formula  functional  interface separation energy [J/m2]  shortest nearest-neighbour distance across the interface [Å]  interface dipole potential [eV]
I4/mmm PbF4(001) on C2/m Ga2O3(100)  r²SCAN+rVV10  0.343  2.12  1.28